InAl3P2As2 (R3m), Si substituting for P (next to 1 Al and 3 In), 1 in 8 by DFT (LDA) (remark: doubtful: the moment doesn't fit the electron count, so bands are partly filled on this k-mesh) => net spin moment of the cell 0.556 μB, largest spin moment on one atom 0.076 μB
Ge1 Si5 (No. 187), silicon-site arsenic (AsSi) (site 2 of 5), 1 in every 40 substituted by mBEEF (remark: doubtful: the moment doesn't fit the electron count, so bands are partly filled on this k-mesh) => net spin moment of the cell 0.777 μB, largest spin moment on one atom 0.035 μB
As1 H4 Na1 O5 (No. 11), arsenic-site tin (SnAs), 1 in every 4 substituted by vdW-DF-cx => net spin moment of the cell 1 μB, largest spin moment on one atom 0.678 μB
SiO2 (silicon dioxide) (No. 36), oxygen-site fluorine (FO) (site 2 of 5), 1 in every 16 substituted by r2SCAN+D3(BJ)-ATM => net spin moment of the cell 1 μB, largest spin moment on one atom 0.080 μB
B3 Ca4 Lu1 O10 (No. 8), boron-site germanium (GeB) (site 2 of 2), 1 in every 6 substituted by DFT-r2SCAN => net spin moment of the cell 1 μB, largest spin moment on one atom 0.123 μB
Ba4BO7 (P1), far pair by mBEEF => net spin moment of the cell 2 μB, largest spin moment on one atom 0.126 μB
CaV2O5 (calcium vanadium oxide) (No. 11), calcium-site lithium (Li_Ca), 1 in every 4 substituted by r2SCAN+rVV10 (remark: doubtful) => net spin moment of the cell 0.009 μB, largest spin moment on one atom 0.760 μB
scheelite-type SrMoO4 (I41/a), Cd substituting for Mo, 1 in 4 by DFT-PBEsol (remark: doubtful: it relaxed to a cell whose proportions differ from the given one's by over 8%) => net spin moment of the cell 3.999 μB, largest spin moment on one atom 0.615 μB